transition-state theory on HSE06-D3(BJ)//r2SCAN+rVV10 predicts that the reaction Mo(cht)(CO)3 → Mo(cht)(CO)2* + CO (Mo(cht)(CO)3 = tricarbonyl(cycloheptatriene)molybdenum) at a full inhibitor layer of butylphosphonic acid (bound by BuPO3H2 + OH* → PC4H10O3* + H2O; 3.4 per nm²) on amorphous SiO2 with 4.1×10¹⁴ OH/cm² (1.45 nm² supercell, gas pressure 10 Pa) (remark: not checked against measurements; from a constrained structure, not a true saddle; one patch of a glass that a learned potential made; the slab has a lower form; with estimated vibrations) has a log10 of the rate constant from the adsorbed state in s⁻¹ at 250 °C of -25.4.

transition-state theory on rev-vdW-DF2//r2SCAN+rVV10 predicts that the reaction Ru(dmbd)(CO)2* + H2 → Ru(dmbd)(CO)(H2)* + CO on β-Si3N4(0001) with 6.0 OH and 6.0 NH per nm², carrying the product of Ru(dmbd)(CO)3 → Ru(dmbd)(CO)2* + CO (1.50 nm² supercell, gas pressure 10 Pa) (remark: not checked against measurements; the adsorbed and transition states count from slightly different forms of the surface; the reference surface relaxed to a lower form; the slab has a lower form) has a log10 of the rate constant from the adsorbed state in s⁻¹ at 250 °C of -5.0.